First-principles data

At the DFT-PBE level, Fe2PtNi(110) (space group Pmmm) (slab thickness = 6.4 Å) (remark: doubtful: it includes the strain energy of another functional's geometry) shows a surface energy of 1.86 J/m².

At the DFT-HSE06 level, an atomically thin sheet of orthorhombic tin monosulfide (space group Pnma) (number of layers: 3) shows an electron affinity (EA) of 3.19 eV. Experimentally, SnS (Pnma) has an electron affinity of 3.65 eV (single crystal, 300 K, XPS and IPES).

At the DFT (LDA) level, Sr4Al3GaSi4H4 (space group P3m1) (remark: doubtful: it includes the strain energy of another functional's geometry) shows an E_mix (ref. SrAlSiH and SrGaSiH, both P3m1) of 1.363 meV atom⁻¹.

At the rev-vdW-DF2 level, an atomically thin sheet of GeBiSbSe4 (space group R3m) (number of layers: 2) shows an avg. NN distance r_NN of 2.811 Å, a vertical height h between the lowest and highest atoms of 23.71 Å and an average interlayer spacing of 13.17 Å.

At the HSE06@PBE level, orthorhombic calcium fluoride shows a calculated band-gap energy of 10.08 eV. Measurements on CaF2 (Fm-3m) find a band gap of 12.0 eV (approximate value).

According to rev-vdW-DF2, CuSnO2 (space group P4mm) has a formation energy from the elements of -0.96 eV/atom.

According to DFT-PBE, Bi2Sb2Se3Te3(010) (space group Cm) (slab thickness = 6.3 Å) has a calculated E_g (direct) of 0.709 eV.

According to DFT-HSE06, a (110) film of AlAs (about 14 Å thick, with P for the outermost As) has an ionization energy of 5.82 eV.